DFT results

Q: What does DFT-r2SCAN give for YHO2 (Pmn21) (remark: doubtful: it includes the strain energy of another functional's geometry)?
A: The E_form is -2.88 eV per atom.

Q: What does DFT-r2SCAN give for wurtzite BeTe (remark: doubtful: it includes the strain energy of another functional's geometry)?
A: The E_form is -0.46 eV per atom.

Q: What does DFT-PBEsol give for Nb4ZnAg2Al6Si3 (Pmm2)?
A: The E_form is -0.32 eV per atom.

Task: estimate the DFT-PBEsol result for Na2SO4-III.
Answer: E_form -1.91 eV per atom
Experiment gives it a formation enthalpy of -330.9 kcal/mol, or -2.0499 eV/atom (III, 298 K).

Q: What does PET-OMAD-S (machine-learned potential) give for CaMgTe2 (P3m1)?
A: The E_form is -1.06 eV per atom.

Q: What does DFT-PBE give for scandium gallium oxide (ScGa3O6) (R-3) (remark: doubtful: it includes the strain energy of another functional's geometry)?
A: The E_form is -2.13 eV per atom.

Q: What does r2SCAN+D4 give for ordered Ga0.5Al0.5P (P3m1)?
A: The E_form is -0.62 eV per atom.

Task: estimate the DFT-PBE result for tungsten titanium oxide (WTiO4) (P2/c).
Answer: E_form -2.41 eV per atom